According to HSE06 hybrid DFT, interstitial Cl in MgAl2O4 spinel (Fd-3m) has a distance from the Cl atom to its nearest neighbour, O (charge +3) of 1.54 Å and a distance from the Cl atom to its nearest neighbour, O (charge +1) of 1.61 Å. According to DD-RSH-CAM, Cl_i in rhombohedral barium titanium oxide (R3m) (remark: this charge state isn't settled) has a distance from the Cl atom to its nearest neighbour, O (charge +5) of 1.63 Å.